Calculated properties

formula, symmetry, theory, calculated onset above band gap [eV], onset of direct absorption at 10 per μm [eV], direct absorption at 589 nm [per μm], efficiency of an ideal solar cell 0.5 μm thick by direct absorption [%]
BaVMoO6, C2, r²SCAN+U shifted to the HSE06 gap, 0.14, 2.68, 0.00, 9.0